1. CCHCCHCHO_ads on ruthenium (0001): RPBE//rev-vdW-DF2 (remark: the same calculation in rev-vdW-DF2 missed its lab check) formation energy E<sub>f</sub> with respect to gaseous CH<sub>4</sub>, H<sub>2</sub>O and H<sub>2</sub> 6.73 eV
2. isolated neutral B–W diatomic system, lowest electronic state found, relative to the separate atoms: scalar-relativistic CCSD(T) (remark: not checked against measurements) interatomic potential at 0.45 Å 791.4 eV, interatomic potential at 0.5 Å 576.4 eV, interatomic potential at 0.6 Å 323.4 eV
3. α-cristobalite SiO<sub>2</sub>(101) with surface densities of 2.4 × 10^14 cm⁻² OSiMe3 and 2.4 × 10^14 cm⁻² OH, etch step (*O)Si(CH3)3 + HCl(g) → (*O)SiCl(CH3)2 + CH4(g) (HCl replacing CH3), 1.63 nm² cell: RPBE//r2SCAN+rVV10 (remark: r2SCAN+rVV10 missed its lab check on barriers) intrinsic barrier from the adsorbed state 1.61 eV, apparent activation barrier relative to the separated reactants 1.71 eV, E<sub>TS</sub> − E<sub>products</sub>(ads) 2.56 eV, effective barrier including desorption, defined as the largest rise from any state to a later state 1.71 eV
4. the gas-phase dissociative ionization e⁻ + W(vinyl)F5 → W(vinyl)F4 + F⁺ + 2 e⁻: PBE0-D3(BJ)//ωB97X-D3(BJ) (remark: not checked against measurements) 0 K thermochemical threshold energy 21.52 eV
5. beta-Ga2O3 (C2/m), Te on O's site, on the O site with 3 Ga neighbours at a mean 1.91 Å, net spin 0 μB at charge +2 and 1 μB at charge +1: HISS (remark: a lower electronic state was found; one charge is never the lowest (negative U); one vibration describes it poorly; other motions may carry the capture; the host also self-traps holes; such barriers missed their lab check, and real ones can be far lower) hole capture barrier from Marcus theory (initial charge state +1) 0.10 eV
6. ordered PbZr<sub>0.5</sub>Ti<sub>0.5</sub>O<sub>3</sub> (R3m), Ru substituting for Ti: DFT-r2SCAN r<sub>min</sub>(Ru–O), charge state q = -2 2.07 Å, Δr(Ru) from the lattice site, q = -2 0.11 Å
7. IGZO (InGaZnO<sub>4</sub>) (P2/m), Sn-F pair (Sn<sub>Ga</sub>–F<sub>i</sub>), Ga and Zn ordered in rows, charge +1, spin 1/2, about Cs symmetry, nucleus: In with 6 O at 2.16 to 2.26 Å, 5.15 Å from the atom with the most spin: DD-PBE0 on HSE06 geometries ¹¹⁵In nuclear quadrupole coupling constant 209 MHz, net spin within the atom's Voronoi cell -0.001 electrons
8. AlN (wurtzite), Y content 8.33% of all cation sites, Y in alternate (0001) layers only, stress-free, Al44Y4N48 cell, uniform polarization reversal through the layered hexagonal structure: DFT-r2SCAN (remark: the same calculation in r2SCAN+rVV10 missed its lab check; real films switch at far lower fields) intrinsic coercive field for forward switching, from the steepest slope of the energy path 32.2 MV/cm, backward-switching intrinsic E<sub>c</sub>, from the steepest gradient of the energy–polarization path 32.2 MV/cm